{"compound": "tetragonal In4NP2Sb", "space_group": "No. 115", "method": "TM", "volume [Å³/atom]": 24.4}
{"compound": "Sc2PdAg", "space_group": "P4/mmm", "method": "vdW-DF-cx", "volume [Å³/atom]": 18.4}
{"compound": "monoclinic Cd3S2Te4Zn3", "space_group": "No. 8", "system": "+1% biaxial strain in the (001) plane", "method": "PET-OMAD-S (machine-learned potential)", "volume [Å³/atom]": 28.2}
{"compound": "orthorhombic CuIn4IrSr2", "space_group": "No. 38", "method": "DFT (PBEsol)", "volume [Å³/atom]": 23.4}